{"formula": "La/Nb co-substituted Pca2₁ Hf0.5Zr0.5O2 (La on 12.5% of cation sites, Nb on 12.5% of cation sites)", "case": "stress-free, one quasi-random Hf12Zr12La4Nb4O64 cell, single domain, axis 1 the long one and 3 along the polarization as counted from fluorite", "xc": "PBEsol", "remark": "not checked against measurements; linear only in small strains", "elastic constant C44 [GPa]": 65, "elastic constant C55 [GPa]": 55, "elastic constant C66 [GPa]": 96}
{"formula": "the aqueous cleavage of the Si-Si bond of SiHF2-SiH3 (a cluster model of silicon) by water", "case": "3 further explicit waters, in pure water, associative path", "xc": "r²SCAN-D4/SMD//B3LYP-D4", "remark": "this method missed its lab check", "Gibbs energy of the reactant complex relative to the separated reactants (25 °C) [kJ/mol]": 16.6, "Gibbs energy of the first transition state relative to the separated reactants (Si-O forms and 2 H transfers, 25 °C) [kJ/mol]": 35.2, "Gibbs energy of the intermediate relative to the separated reactants (adduct, 25 °C) [kJ/mol]": 17.5, "Gibbs energy of the second transition state relative to the separated reactants (Si-Si breaks and 3 H transfers, 25 °C) [kJ/mol]": 73.2, "Gibbs energy of the product complex relative to the separated reactants (25 °C) [kJ/mol]": -106.3}
{"formula": "perovskite SrTiO3 supercell of 4 formula units with 1 Ti replaced by Al and another 1 by Ta", "case": "lowest arrangement found, stress-free, space group P4/m", "xc": "HSE06 on r²SCAN+rVV10 geometries", "remark": "not checked against measurements", "calculated band gap [eV]": 3.26}
{"formula": "otherwise H-covered Ge(110)", "case": "band of the Si-Si stretch of SiH3 bonded to Si (mixed with the Ge-Si stretch of SiH2 bonded to Ge and Si; one mode per cell) at the reacting site after the step Si2H6(g) → Si2H5* + H* (at two bonded surface atoms (bare Ge and bare Ge)), 1.4 nm² cell", "xc": "PBEsol", "remark": "the product may have lower forms", "harmonic wavenumber [cm-1]": 434}
{"formula": "amorphous In-Ga-Zn oxide (In:Ga:Zn = 1:4:1)", "case": "H atom (neighbours Zn at 1.75 Å (which has 5 O), Ga at 2.13 Å (4 O); nearest O at 2.22 and 2.32 Å) with the most spin in its sphere at interstitial H (charge 0; as H on metal; nearest metals Zn at 1.7 Å, Ga at 2.1 Å, Ga at 2.6 Å, Ga at 2.7 Å and Ga at 3.1 Å)", "xc": "LAK on r²SCAN geometries", "remark": "a learned potential made the glass; this form is never the stable one in HSE06", "net s spin on the atom (in its PAW sphere) [electrons]": 0.261}
{"formula": "TiAl3", "sg": "I4/mmm, no. 139", "case": "iron diffusion via vacancies, on Al's site, paired with a vacancy of Al", "xc": "PBEsol on r²SCAN geometries", "remark": "the same calculation in r2SCAN missed its lab check; an upper bound", "activation energy of diffusion at a fixed vacancy concentration [eV]": 0.63}
{"formula": "gaseous InMe(NH2)", "case": "name: amido(methyl)indium", "xc": "binary-encounter-Bethe (BEB) theory on Hartree-Fock orbitals with an ωB97M-V threshold", "remark": "not checked against measurements", "total electron-impact ionization cross section at 8 eV [Å²]": 0.117, "total electron-impact ionization cross section at 10 eV [Å²]": 0.482, "total electron-impact ionization cross section at 12 eV [Å²]": 1.15, "total electron-impact ionization cross section at 15 eV [Å²]": 2.20, "total electron-impact ionization cross section at 20 eV [Å²]": 4.32, "total electron-impact ionization cross section at 30 eV [Å²]": 7.06}
{"formula": "F-atom loss on electron ionization of gaseous TaF5(C2H4) (products: TaF4(C2H4)⁺ + F + 2 e⁻)", "xc": "PBE0-D3(BJ)//ωB97X-D3(BJ)", "remark": "not checked against measurements", "thermochemical threshold energy at 0 K [eV]": 12.80}